Computed values

Calculations on the B impurity in the coherent twin boundary (Σ3 [1-10](111) symmetric tilt) of FCC Cu (solute coverage 1.51 atoms/nm²) with PBEsol (remark: the same calculation in r2SCAN missed its lab check; the solute's site lies off the boundary plane) yield a lowest segregation energy E_seg,min with respect to the most stable solute site in bulk Cu (negative if bound) of 0.00 eV.